YScSb [P4/nmm]
functional: r²SCAN+SOC
density of electronic states g(E) within roughly 0.2 eV on either side of the Fermi level: 0.812 states/eV per atom

ordered Ga0.25Al0.75P0.5Sb0.5 [Cm]
functional: DFT (LDA)
calculated maximum gap around the Fermi energy: 0.480 eV
calculated HOMO-LUMO energy gap ΔEHL: 0.480 eV

HfPtSe3Te [Cm], 2D sheet, 1L
functional: vdW-DF2
density of electronic states g(E) within roughly 0.2 eV on either side of the Fermi level: 0.236 states/eV per atom

MgTi2Pt2 [P4/mbm]
functional: DFT-PBEsol
formation energy: -0.8 eV atom⁻¹

Pt3In8Ga [Pm-3m]
functional: DFT-r2SCAN
density of electronic states g(E) within roughly 0.4 eV on either side of the Fermi level: 0.320 states/eV per atom

MgAg2GeS4 [Pmn21], Sn substituting for Ge, 1 in 4
functional: DFT-r2SCAN
energy of substitution: -0.1 eV

La3IrAu [Cmcm], neutral Ir-on-La antisite (IrLa) (4-fold site), cell size N_atoms = 30
functional: OFR2
density of electronic states g(E) within roughly 0.4 eV on either side of the Fermi level: 0.877 states/eV per atom

MgHg2Te3 [Cmc21], (100) surface, 6.9 Å film
functional: TM
ionization potential: 5.6 eV

C15 TiCr2
functional: SG4
density of electronic states g(E) within roughly 0.4 eV on either side of the Fermi level: 0.676 states/eV per atom

Hf2N2Se [Immm], (100) surface, 3.6 Å film
functional: DFT-HSE06
calculated Eg (direct): 2.326 eV

ThHg3 [P6_3/mmc], Ag substituting for Hg (AgHg), sublattice concentration 1/18
functional: DFT-r2SCAN
density of electronic states g(E) within roughly 0.4 eV on either side of the Fermi level: 0.594 states/eV per atom

Ti2Rh [I4/mmm], (001) surface, 9.7 Å film
functional: DFT-r2SCAN
density of electronic states g(E) within roughly 0.2 eV on either side of the Fermi level: 1.393 states/eV per atom

LiScPdGe [F-43m]
functional: DFT-PBEsol
formation energy: -0.8 eV atom⁻¹

BaMgAg2V2O8 [P-3]
functional: WC
remark: doubtful: it includes the strain energy of another functional's geometry
formation energy: -2.3 eV atom⁻¹

Ba3MnN3 [P6_3/m], (0001) surface, d_slab = 10.9 Å
functional: r²SCAN+rVV10
density of electronic states g(E) within roughly 0.2 eV on either side of the Fermi level: 0.409 states/eV per atom
spin polarisation in the vicinity of the Fermi level: 99.35 %
maximum local spin moment: 1.306 μ_B

gadolinium orthoniobate (GdNbO4) [C2/c], (010) surface, d_slab = 11.0 Å
functional: DFT-PBEsol
maximum local spin moment: 6.870 μ_B

Ti2MoAl [P4/mmm], (110) surface, d_slab = 9.1 Å
functional: rev-vdW-DF2
remark: doubtful: it includes the strain energy of another functional's geometry
surface energy per unit area: 2.3 J/m^2

Ru2CoNi3Al6 [P3m1], neutral Co monovacancy (VCo), 48-atom cell, μi = μi(pure element)
functional: DFT (LDA)
remark: doubtful: it includes the strain energy of another functional's geometry
E_f: 1.5 eV

NbGeAs [P4/nmm], neutral Nb-on-Ge antisite (NbGe), cell size N_atoms = 24
functional: DFT-PBEsol
density of electronic states g(E) within roughly 0.4 eV on either side of the Fermi level: 0.372 states/eV per atom

BaZnBiSb [C2/m], neutral Sb monovacancy (VSb), 32-atom cell, μi = μi(pure element)
functional: DFT-HSE06
remark: doubtful: it includes the strain energy of another functional's geometry
E_f: 2.3 eV

ordered Mg0.4Cd0.2Zn0.4Se [R3m], (11-20) surface, d_slab = 8.2 Å
functional: HLE16
ionization potential: 7.4 eV

Ta4ScV7 [Cmm2], close dopant pair
functional: TPSS
remark: doubtful: it includes the strain energy of another functional's geometry
defect–defect interaction energy (negative if attractive): -0.300 eV

Zr3ZnIn2 [P4/mmm], neutral H interstitial (H_{i}), cell size N_atoms = 24
functional: DFT (LDA)
density of electronic states g(E) within roughly 0.4 eV on either side of the Fermi level: 0.703 states/eV per atom

Au4Cu2Zn3, (001) surface slab, thickness: approx. 12 Å, indexing: ordered cell, substitution: Ag for outermost Au
functional: DFT-PBEsol
mean nearest-neighbor separation: 2.611 Å
thickness between the outermost atoms: 9.653 Å
minimum distance d_min from a substitution site to any atom in the rest of the slab: 2.646 Å